DFT results

Crystal  Space group  Functional  Result
AlLi4N4Ta  P2/m  HSE06  calculated energy band gap 2.3 eV
Mg2BeTeO6  Pnma  r2SCAN  net magnetic moment μ 0.0 μ_B/atom
Ir3Mn5N  P4/mmm  r2SCAN  ρ 12.61 g/cc; energy relative to competing phases 37 meV atom⁻¹; cohesive energy (E_coh) 5.15 eV per atom; DOS at E_F 0.66 per eV per atom
perovskite rubidium calcium hydride  -  r2SCAN  ρ 2.32 g/cc; energy relative to competing phases 9 meV atom⁻¹; cohesive energy (E_coh) 2.46 eV per atom
Cl6Lu4S3  P1  PBE  formation energy from the elements -2.2 eV per atom
Br2Cl4TcV  C2  r2SCAN+U+rVV10  calculated direct band gap 0.75 eV
AsRe3S3  R-3  r2SCAN  bulk modulus 61 GPa
H3LiPd  Pm-3m  r2SCAN  calculated energy band gap 0.0 eV
LiLuMgTe3  R3m  r2SCAN+rVV10  formation energy from the elements -1.3 eV per atom
CoF4Sn  C2/c  r2SCAN+U  net magnetic moment μ 0.0 μ_B/atom
Cl3Li2Na  P4_2/mnm  r2SCAN  net magnetic moment μ 0.0 μ_B/atom
MoReCl7  P2/c  r2SCAN+U+rVV10  ρ 4.13 g/cc; energy relative to competing phases 10 meV atom⁻¹